ordered ZrS₀.₅Se₁.₅ [Pmn2₁], two-dimensional crystal, 2 layers
functional: rVV10
remark: doubtful
VBM depth below vacuum: 5.76 eV

LuBiO₂ [R3̄m], (112̄0) facet, 6.8 Å film
functional: HSE06 hybrid DFT
remark: doubtful
VBM depth below vacuum: 2.86 eV

SrCuCo₂F₈ [Cmmm], (010) facet, 10.8 Å film
functional: r²SCAN+rVV10
VBM depth below vacuum: 5.59 eV

BaAg2SiSe2Te2 [Fmm2], (110) surface, 14.5 Å film
functional: SCAN
VBM depth below vacuum: 5.20 eV

CeCoC₂ [Cc], (010) facet, 5.2 Å film
functional: DFT (PBEsol)
VBM depth below vacuum: 3.23 eV

CaIn₂SnBi₂ [Pmc2₁], (110) facet, 4.2 Å film
functional: r2SCAN meta-GGA
VBM depth below vacuum: 4.06 eV

GaAl₂P₃ [Cmc2₁], (010) facet, 10.0 Å film
functional: HISS+SOC
VBM depth below vacuum: 6.30 eV

BaTaRhO₆ [P312], (112̄0) facet, 7.9 Å film
functional: r2SCAN meta-GGA
VBM depth below vacuum: 5.94 eV

Hf2ZrTiSe8, sheet
functional: TASK
VBM depth below vacuum: 5.92 eV

B₄CO₄, (110)-oriented slab, about 12 Å thick (on the ordered crystal's own axes)
functional: BLYP
VBM depth below vacuum: 6.79 eV

VPt₃S₄Se₄ [Pm], two-dimensional crystal, 2 layers
functional: HSE06+D3
remark: doubtful
VBM depth below vacuum: 6.07 eV

TeSe₂ [C2/m], two-dimensional crystal, 1 layer
functional: r²SCAN+D3(BJ)
VBM depth below vacuum: 5.49 eV